DFT results

## SiO₂ with an amorphous structure, reaction Si-O + CH3OH → Si-OCH3 + H-O of one molecule with one Si-O bond, at one 1.62 Å bond picked for a low product, with the attacked Si bonded to 4 O, and the leaving O to 2 Si at an angle of 143° to the bond, in the product
r²SCAN+rVV10 results
remark: a learned potential made the glass
Si(attacked)–O(leaving) distance: 3.57 Å
Si(attacked)–O(molecule) distance: 1.62 Å
O(molecule)–H(transferred) distance: 2.20 Å
distance of the transferred hydrogen atom from the leaving oxygen atom: 0.97 Å

## amorphous organosilicate dielectric (SiCOH) containing one -CH3 group per silicon atom (simulated as Si₂₂C₂₂O₃₃H₆₆), reaction Si-O + HF → Si-F + H-O of one molecule with one Si-O bond, unreacted molecule next to one representative bond, d(Si–O) = 1.63 Å, ∠Si–O–Si = 133°, attacked Si bound to 3 O + 1 C, leaving O to 2 Si
r²SCAN+rVV10 results
remark: the glass is a bond-switching model
Si(attacked)–O(leaving) distance: 1.65 Å
Si(attacked)–F(molecule) distance: 3.37 Å
F(molecule)–H(transferred) distance: 0.95 Å
distance of the transferred hydrogen atom from the leaving oxygen atom: 1.69 Å

## amorphous SiO₂ with one OH group per six Si atoms (Si₃₆O₇₅H₆ model), reaction Si-OH + HCl → Si-Cl + H2O of one molecule with one Si-OH bond, at one 1.61 Å bond picked for a low transition state, with the attacked Si bonded to 4 O, and the leaving O to 1 H and 1 Si at an angle of 125° to the bond, with the molecule beside it, before it reacts
r²SCAN+rVV10 results
remark: the glass is a bond-switching model
Si(attacked)–O(leaving) distance: 1.61 Å
Si(attacked)–Cl(molecule) distance: 4.49 Å
Cl(molecule)–H(transferred) distance: 1.29 Å
distance of the transferred hydrogen atom from the leaving oxygen atom: 3.65 Å